Computed values

[r2SCAN+rVV10 on rev-vdW-DF2 geometries] clean W(110) single-crystal surface, ordered monolayer of the thiol C11H25NS (R-SH → RS* + ½ H2, R = 11-aminoundecyl), coverage 4.72 molecules nm⁻², 1 per surface cell (remark: this kind of calculation missed its lab check; such changes were mostly too negative): change in work function on coating = -3.18 eV
[rev-vdW-DF2] clean Ni(111) single-crystal surface, ordered monolayer of the phosphonic acid C18H39O3P (R-PO(OH)2 → RPO3* + H2, R = octadecyl), coverage 3.85 molecules nm⁻², 1 per surface cell (remark: this kind of calculation missed its lab check; such changes were mostly too negative): change in work function on coating = -0.72 eV
[rev-vdW-DF2] bare (110)-oriented RuAl surface, ordered monolayer of the carboxylic acid C9H18O2 (R-COOH → RCOO* + ½ H2, R = octyl), coverage 3.99 molecules nm⁻², 1 per surface cell (remark: this kind of calculation missed its lab check; r2SCAN+rVV10's magnetism here may be an artefact; such changes were mostly too negative): change in work function on coating = -1.45 eV
[rev-vdW-DF2] hydroxylated monoclinic HfO2(-111), with 2.3 terminal OH and 2.3 bridging OH per nm², ordered monolayer of the silanetriol C4H12O3Si (O-H* + R-Si(OH)3 → O-Si(OH)2R* + H2O, R = butyl), 4.58 molecules per nm², 2 per cell (remark: this kind of calculation missed its lab check; such changes were mostly too negative; the silanes aren't cross-linked): change in work function on coating (the step in the vacuum level, with no band bending) = -1.01 eV
[r2SCAN+rVV10 on rev-vdW-DF2 geometries] bare (10-10)-oriented AlN surface, ordered monolayer of the thiol C4H10S (R-SH → RS* + H*, R = butyl, H* on a surface anion), coverage 4.32 molecules nm⁻², 2 per surface cell (remark: this kind of calculation missed its lab check; such changes were mostly too negative): change in work function on coating (the step in the vacuum level, with no band bending) = -0.31 eV
[r2SCAN+rVV10 on rev-vdW-DF2 geometries] adsorbate-free rutile-type GeO2(110), ordered monolayer of the phosphonic acid C6H7O3P (R-PO(OH)2 → RPO3H* + H*, R = phenyl, H* on a surface anion), coverage 2.8 molecules nm⁻², 1 per surface cell (remark: this kind of calculation missed its lab check; sensitive to the slab's thickness; such changes were mostly too negative): change in work function on coating (the step in the vacuum level, with no band bending) = -2.64 eV
[r2SCAN+rVV10 on rev-vdW-DF2 geometries] bare (100)-oriented TiN surface, ordered monolayer of the alcohol C18H38O (R-OH → RO* + ½ H2, R = octadecyl), coverage 3.74 molecules nm⁻², 1 per surface cell (remark: this kind of calculation missed its lab check; such changes were mostly too negative): change in work function on coating = 0.16 eV
[BEEF-vdW on rev-vdW-DF2 geometries] clean Nb(110) single-crystal surface, ordered monolayer of the amine C4H11N (R-NH2 → RNH2*, R = butyl), coverage 4.34 molecules nm⁻², 1 per surface cell (remark: this kind of calculation missed its lab check; such changes were mostly too negative): change in work function on coating = -2.44 eV
[optB88-vdW on rev-vdW-DF2 geometries] bare (10-10)-oriented GaN surface, ordered monolayer of the phosphonic acid C12H11O3P (R-PO(OH)2 → RPO3H* + H*, R = biphenyl-4-yl, H* on a surface anion), coverage 2.43 molecules nm⁻², 2 per surface cell (remark: this kind of calculation missed its lab check; such changes were mostly too negative; protons moved, so the layer isn't quite the equation's product): change in work function on coating (the step in the vacuum level, with no band bending) = 1.12 eV
[rev-vdW-DF2] clean Ag(111) single-crystal surface, ordered monolayer of the carboxylic acid C12H24O2 (R-COOH → RCOO* + ½ H2, R = undecyl), coverage 3.97 molecules nm⁻², 2 per surface cell (remark: this kind of calculation missed its lab check; such changes were mostly too negative): change in work function on coating = -0.09 eV
[BEEF-vdW on rev-vdW-DF2 geometries] anatase-type TiO2 with a clean exposed (101) plane, ordered monolayer of the thiol C6H5F9S (R-SH → RS* + H*, R = 1H,1H,2H,2H-perfluorohexyl, H* on a surface anion), coverage 2.07 molecules nm⁻², 2 per surface cell (remark: this kind of calculation missed its lab check; such changes were mostly too negative; protons moved, so the layer isn't quite the equation's product): change in work function on coating (the step in the vacuum level, with no band bending) = -0.72 eV
[BEEF-vdW on rev-vdW-DF2 geometries] bare wurtzite ZnO(10-10), ordered monolayer of the thiol C7H8S (R-SH → RS* + H*, R = benzyl, H* on a surface anion), 3.98 molecules per nm², 2 per cell (remark: this kind of calculation missed its lab check; such changes were mostly too negative): change in work function on coating (the step in the vacuum level, with no band bending) = -0.50 eV
[optB88-vdW on rev-vdW-DF2 geometries] adsorbate-free hexagonal-phase La2O3(0001), ordered monolayer of the amine C4H11N (R-NH2 → RNH2*, R = butyl), coverage 3.74 molecules nm⁻², 2 per surface cell (remark: this kind of calculation missed its lab check; such changes were mostly too negative): change in work function on coating (the step in the vacuum level, with no band bending) = -1.20 eV
[rev-vdW-DF2] clean Pd(111) single-crystal surface, ordered monolayer of the phosphonic acid C12H27O3P (R-PO(OH)2 → RPO3H* + ½ H2, R = dodecyl), coverage 5.09 molecules nm⁻², 1 per surface cell (remark: this kind of calculation missed its lab check; r2SCAN+rVV10's magnetism here may be an artefact; such changes were mostly too negative): change in work function on coating = -1.69 eV
[optB88-vdW on rev-vdW-DF2 geometries] clean Au(111) single-crystal surface, ordered monolayer of the amine C18H39N (R-NH2 → RNH2*, R = octadecyl), coverage 5.49 molecules nm⁻², 2 per surface cell (remark: this kind of calculation missed its lab check; such changes were mostly too negative; noisy by about 0.05 eV; without the herringbone reconstruction; not every molecule is bonded to the surface): change in work function on coating = -2.17 eV
[r2SCAN+rVV10 on rev-vdW-DF2 geometries] clean Al(111) single-crystal surface, ordered monolayer of the phosphonic acid C4H11O3P (R-PO(OH)2 → RPO3* + H2, R = butyl), coverage 3.63 molecules nm⁻², 1 per surface cell (remark: this kind of calculation missed its lab check; such changes were mostly too negative; a thicker slab binds a little more weakly): change in work function on coating = -1.22 eV
[rev-vdW-DF2] pristine Ta-terminated θ-TaN (0001) surface, ordered monolayer of the amine C10H6F17N (R-NH2 → RNH2*, R = 1H,1H,2H,2H-perfluorodecyl), coverage 3.84 molecules nm⁻², 2 per surface cell (remark: this kind of calculation missed its lab check; such changes were mostly too negative): change in work function on coating = -1.03 eV
[optB88-vdW on rev-vdW-DF2 geometries] clean Mo(110) single-crystal surface, ordered monolayer of the carboxylic acid C8H8O2 (R-COOH → RCOO* + ½ H2, R = benzyl), coverage 3.58 molecules nm⁻², 1 per surface cell (remark: this kind of calculation missed its lab check; such changes were mostly too negative; noisy by about 0.05 eV; a carboxylate has bent over, and binds through its carbon too): change in work function on coating = -0.69 eV
[rev-vdW-DF2] bare Pt(111), ordered monolayer of the sulfonic acid C18H38O3S (R-SO3H → RSO3* + ½ H2, R = octadecyl), 5 molecules per nm², 1 per cell (remark: this kind of calculation missed its lab check; such changes were mostly too negative; includes a rearrangement of the surface): change in work function on coating = -2.43 eV
[r2SCAN+rVV10 on rev-vdW-DF2 geometries] bare tetragonal SrTiO3(001), SrO-ended, ordered monolayer of C6H6O (R-OH → RO* + H*, R = phenyl, H* on a surface anion), 3.3 molecules per nm², 1 per cell (remark: this kind of calculation missed its lab check; such changes were mostly too negative): change in work function on coating (the step in the vacuum level, with no band bending) = 2.30 eV
[optB88-vdW on rev-vdW-DF2 geometries] bare (110)-oriented NiAl surface, ordered monolayer of the phosphonic acid C12H24F3O3P (R-PO(OH)2 → RPO3H* + ½ H2, R = 12,12,12-trifluorododecyl), coverage 2.89 molecules nm⁻², 1 per surface cell (remark: this kind of calculation missed its lab check; such changes were mostly too negative; noisy by about 0.05 eV): change in work function on coating = -1.15 eV
[optB88-vdW on rev-vdW-DF2 geometries] bare rutile SnO2(110), ordered monolayer of the phosphonic acid C11H26NO3P (R-PO(OH)2 → RPO3H* + H*, R = 11-aminoundecyl, H* on a surface anion), 4.66 molecules per nm², 2 per cell (remark: this kind of calculation missed its lab check; sensitive to the slab's thickness; such changes were mostly too negative; not every molecule is bonded to the surface; a proton has passed between the heads, so the equation gives their average form): change in work function on coating (the step in the vacuum level, with no band bending) = -1.75 eV
[BEEF-vdW on rev-vdW-DF2 geometries] clean Ir(111) single-crystal surface, ordered monolayer of the phosphonic acid C11H25O3P (R-PO(OH)2 → RPO3H* + ½ H2, R = undecyl), coverage 5.24 molecules nm⁻², 1 per surface cell (remark: this kind of calculation missed its lab check; such changes were mostly too negative): change in work function on coating = -2.46 eV
[BEEF-vdW on rev-vdW-DF2 geometries] clean Co(0001) single-crystal surface, ordered monolayer of the carboxylic acid C12H25NO2 (R-COOH → RCOO* + ½ H2, R = 11-aminoundecyl), coverage 3.81 molecules nm⁻², 1 per surface cell (remark: this kind of calculation missed its lab check; such changes were mostly too negative): change in work function on coating = -1.77 eV
[r2SCAN+rVV10 on rev-vdW-DF2 geometries] bare (100)-oriented ZrN surface, ordered monolayer of the thiol C10H5F17S (R-SH → RS* + ½ H2, R = 1H,1H,2H,2H-perfluorodecyl), coverage 3.18 molecules nm⁻², 2 per surface cell (remark: this kind of calculation missed its lab check; such changes were mostly too negative): change in work function on coating = 2.21 eV
[optB88-vdW on rev-vdW-DF2 geometries] bare Cu2O(111), ordered monolayer of the carboxylic acid C7HF5O2 (R-COOH → RCOO* + H*, R = pentafluorophenyl, H* on a surface anion), 2.15 molecules per nm², 2 per cell (remark: this kind of calculation missed its lab check; such changes were mostly too negative; a non-stoichiometric surface may be more stable; protons moved, so the layer isn't quite the equation's product; includes a rearrangement of the surface): change in work function on coating (the step in the vacuum level, with no band bending) = 0.14 eV
[optB88-vdW on rev-vdW-DF2 geometries] 4H-SiC(0001), with one OH on each top Si atom, ordered monolayer of the silanetriol C12H25F3O3Si (O-H* + R-Si(OH)3 → O-Si(OH)2R* + H2O, R = 12,12,12-trifluorododecyl), 4.07 molecules per nm², 1 per cell (remark: this kind of calculation missed its lab check; on the hexagonally stacked one of this polytype's two terraces; such changes were mostly too negative; the silanes aren't cross-linked; the uncoated slab has two close forms, which differ in work function): change in work function on coating (the step in the vacuum level, with no band bending) = 2.43 eV
[rev-vdW-DF2] clean Rh(111) single-crystal surface, ordered monolayer of the carboxylic acid C7HF5O2 (R-COOH → RCOO* + ½ H2, R = pentafluorophenyl), coverage 2.68 molecules nm⁻², 1 per surface cell (remark: this kind of calculation missed its lab check; such changes were mostly too negative): change in work function on coating = 0.08 eV
[optB88-vdW on rev-vdW-DF2 geometries] clean Ti(0001) single-crystal surface, ordered monolayer of the amine C10H6F17N (R-NH2 → RNH2*, R = 1H,1H,2H,2H-perfluorodecyl), coverage 3.37 molecules nm⁻², 1 per surface cell (remark: this kind of calculation missed its lab check; r2SCAN+rVV10's magnetism here may be an artefact; such changes were mostly too negative; noisy by about 0.05 eV; without spin, though the layer may be magnetic): change in work function on coating = -1.25 eV
[r2SCAN+rVV10 on rev-vdW-DF2 geometries] clean β-Mo2N(001) slab, ordered monolayer of the thiol C18H38S (R-SH → RS* + ½ H2, R = octadecyl), coverage 3.69 molecules nm⁻², 2 per surface cell (remark: this kind of calculation missed its lab check; r2SCAN+rVV10's magnetism here may be an artefact; such changes were mostly too negative): change in work function on coating = -0.85 eV
[optB88-vdW on rev-vdW-DF2 geometries] bare Ta(110), ordered monolayer of the carboxylic acid C13H10O2 (R-COOH → RCOO* + ½ H2, R = biphenyl-4-yl), 4.35 molecules per nm², 2 per cell (remark: this kind of calculation missed its lab check; such changes were mostly too negative; noisy by about 0.05 eV; a carboxylate has bent over, and binds through its carbon too): change in work function on coating = -1.15 eV
[optB88-vdW on rev-vdW-DF2 geometries] bare α-Al2O3(1-102), ordered monolayer of the sulfonic acid C6H6O3S (R-SO3H → RSO3* + H*, R = phenyl, H* on a surface anion), 2.74 molecules per nm², 2 per cell (remark: this kind of calculation missed its lab check; such changes were mostly too negative): change in work function on coating (the step in the vacuum level, with no band bending) = -0.82 eV